compound & theory & calculated E$_{g}$ (direct) [eV] \\
\hline
antifluorite dipotassium sulfide & GW (G₀W₀@PBE) & 4.244 \\